Task: estimate the DFT (PBEsol) result for the (11-20) surface of Al2PAs in R3m (3.9 Å film).
Answer: surface energy 0.73 J/m²

Q: What does PET-OMAD-S (machine-learned potential) give for the (112̄0) surface of ordered Ga₀.₆Al₀.₄As in R3m (film thickness 6.1 Å)?
A: The surface energy is 0.72 J/m².

Q: What does DFT (PBEsol) give for the (112̄0) surface of IrPt in R3̄m (film thickness 6.9 Å)?
A: The surface energy is 2.68 J/m².

Task: estimate the DFT (PBEsol) result for the (101̄0) surface of Au₂CuSn₃ in P3̄m1 (film thickness 7.4 Å).
Answer: surface energy 0.82 J/m²

Q: What does DFT (PBEsol) give for the (100) surface of ordered Ga₀.₄Al₀.₆P₀.₄As₀.₆ in Imm2 (film thickness 7.9 Å)?
A: The surface energy is 0.81 J/m².

Task: estimate the DFT-LDA result for the (100) surface of CMo₂N₃Ti₂ in Imm2 (film thickness 5.7 Å) (remark: doubtful: it includes the strain energy of another functional's geometry).
Answer: surface energy 2.88 J/m²

Task: estimate the r2SCAN+SOC result for the (112̄0) surface of ordered In₀.₄Ga₀.₂Al₀.₄P in R3m (film thickness 6.0 Å) (remark: doubtful: it includes the strain energy of another functional's geometry).
Answer: surface energy 0.88 J/m²

Task: estimate the DFT (PBEsol) result for the (101̄0) surface of AuO₂Sc in P6₃/mmc (film thickness 5.6 Å).
Answer: surface energy 0.75 J/m²

Task: estimate the CHGNet 0.3.0 (machine-learned potential) result for the (110) surface of rock-salt PbSe in Fm-3m (15.4 Å film).
Answer: surface energy 0.17 J/m²

Task: estimate the DFT (PBE) result for the (010) surface of CN₂NbTa₂ in Amm2 (film thickness 9.2 Å).
Answer: surface energy 3.14 J/m²

Task: estimate the DFT (PBEsol) result for the (112̄0) surface of ordered PbS₀.₅Se₀.₅ in R3̄m (film thickness 8.5 Å).
Answer: surface energy 0.36 J/m²

Q: What does MACE-MPA-0 (machine-learned potential) give for the (110) surface of NiPtSi₂ in P4mm (film thickness 4.6 Å)?
A: The surface energy is 0.79 J/m².

Q: What does DFT-LDA give for the (100) surface of TiGaSb in Fdd2 (6.7 Å film) (remark: doubtful: it includes the strain energy of another functional's geometry)?
A: The surface energy is 1.48 J/m².

Q: What does DFT (PBEsol) give for the (100) surface of C54 TiGe2 in Fddd (5.0 Å film)?
A: The surface energy is 1.65 J/m².

Q: What does RPBE give for the (110) surface of zincblende cadmium telluride (film thickness 11.7 Å) (remark: doubtful: it includes the strain energy of another functional's geometry)?
A: The surface energy is 0.13 J/m².

Task: estimate the LDA+U result for the (112̄0) surface of GaO₄ScZn in R3m (film thickness 8.2 Å) (remark: doubtful: it includes the strain energy of another functional's geometry).
Answer: surface energy 1.38 J/m²

Q: What does EAM (force field) give for the (010) surface of CoMoTi in Ima2 (film thickness 5.8 Å)?
A: The surface energy is 2.05 J/m².

Q: What does DFT (PBE) give for the (112̄0) surface of CoNiSi₄ in R3̄m (film thickness 3.8 Å)?
A: The surface energy is 1.45 J/m².

Task: estimate the r2SCAN meta-GGA result for the (110) surface of SSeSn in Imma (film thickness 13.3 Å).
Answer: surface energy 0.33 J/m²

Task: estimate the DFT (PBEsol) result for the (010) surface of orthorhombic indium monosulfide (film thickness 10.7 Å).
Answer: surface energy 0.78 J/m²

Task: estimate the DFT (PBE) result for the (11-20) surface of AuInSeTe in R3m (6.8 Å film).
Answer: surface energy 0.19 J/m²

Task: estimate the DFT-LDA result for the (112̄0) surface of NaNbSSe in P6̄m2 (film thickness 6.8 Å).
Answer: surface energy 1.41 J/m²

Q: What does DFT (PBEsol) give for the (110) surface of rocksalt rubidium bromide in Fm3̄m (film thickness 4.8 Å)?
A: The surface energy is 0.19 J/m².

Q: What does DFT (PBE) give for the (0001) surface of epsilon-manganese (film thickness 8.0 Å) (remark: doubtful)?
A: The surface energy is 2.63 J/m².

Task: estimate the DFT (PBE) result for the (100) surface of B₂ScTa in Pmn2₁ (film thickness 6.3 Å) (remark: doubtful: it includes the strain energy of another functional's geometry).
Answer: surface energy 2.72 J/m²

Task: estimate the vdW-DF-cx result for the (110) surface of Li2O in Fm-3m (13.1 Å film).
Answer: surface energy 1.20 J/m²

Q: What does PET-OMat-S+D3(BJ) (machine-learned potential) give for the (100) surface of In2GaAs2Sb in Imm2 (8.6 Å film)?
A: The surface energy is 0.65 J/m².

Q: What does DFT (PBE) give for the (0001) surface of hcp cobalt (film thickness 15.9 Å) (remark: doubtful: it includes the strain energy of another functional's geometry)?
A: The surface energy is 2.10 J/m².
Measurements on Co (β (HCP), P63/mmc) find a mean surface energy of 2.1 J/m².

Task: estimate the MEAM (force field) result for the (101̄0) surface of omega-titanium (film thickness 10.6 Å).
Answer: surface energy 2.77 J/m²
Experiment gives Ti (phase not stated) a mean surface energy of 1.7 J/m² (high temperature, printed temperature unit doubtful).

Q: What does EAM (force field) give for the (110) surface of AlFe₂W in Fm3̄m (film thickness 6.2 Å) (remark: not the ground state)?
A: The surface energy is 1.86 J/m².

Task: estimate the PET-OMat-S (machine-learned potential) result for the (11-20) surface of Si2CGe in P63mc (5.1 Å film).
Answer: surface energy 0.58 J/m²

Task: estimate the PET-OMat-S (machine-learned potential) result for the (11-20) surface of TaTiSi2 in R-3m (3.6 Å film).
Answer: surface energy 1.74 J/m²